Computed values

Compound	Symmetry	System	Functional	Electron affinity [eV]
tetragonal YSc2InN4	#119	(100) surface, 9.3 Å thick layer	PBEsol	2.78